Simulation summary

compound & symmetry & system & method & remark & result & observed \\
\hline
In$_{5}$PtBa & P4/mmm, tetragonal & neutral vacancy on the In sublattice (3-fold site), 28-atom cell & DFT (LDA) & - & density of states within about 0.4 eV of the Fermi level 0.433 states/eV per atom & - \\
SnIn$_{2}$SrO$_{6}$ & - & slab cut parallel to the (11$\bar{2}$0) plane, about 11 Å thick (on the ordered crystal's own axes), with Se for the outermost O & hybrid DFT (HSE06) & - & ionization energy 6.93 eV & - \\
YCaTeSe & R3m, rhombohedral & - & MVS & - & density of states within about 0.2 eV of the Fermi level 0.390 states/eV per atom; mean Fermi velocity 5.836 10⁵ m/s & - \\
VTi$_{3}$C$_{2}$P$_{2}$ & P3m1, trigonal & (11$\bar{2}$0) facet, 4.7 Å film & hybrid DFT (HSE06) & - & theoretical band gap 0.00 eV & - \\
Zn$_{3}$Ca$_{2}$ & Immm, orthorhombic & (100) facet, 6.6 Å film & HSEsol & - & density of states within about 0.2 eV of the Fermi level 0.500 states/eV per atom & - \\
AlGaMgO$_{4}$ & Imma, orthorhombic & - & GW (G0W0 from HSE06) & - & theoretical band gap 6.89 eV & - \\
Fe4Pt3Ni & P4/mmm & (110) surface, 3.8 Å film & HSEsol & doubtful: the cells may be in different spin or electronic states, so their differences needn't come from the stated change & density of states within about 0.2 eV of the Fermi level 0.337 states/eV per atom; spin polarisation near the Fermi level -17.15 %; largest spin moment on one atom 3.565 μB & - \\
L12 Pd$_{3}$Fe & Pm$\bar{3}$m, cubic & - & DFT-PBEsol & - & lattice constant a 3.827 Å & a = 3.854 Å (AuCu3 type, 298 K, ordered, long-time annealed, before hydrogen uptake, X-ray powder diffraction) \\